At the optB88-vdW level, a neutral Se vacancy (site 2 of 4) in NbMoS2Se2 (P3m1) (36-atom cell) shows a DOS within ~0.4 eV of E_F of 0.471 states/eV per atom.

At the DFT-r2SCAN level, a neutral P vacancy in B₂NP (P3m1) (36 atoms per supercell, pure elements as reference) shows an E_f of 2.78 eV.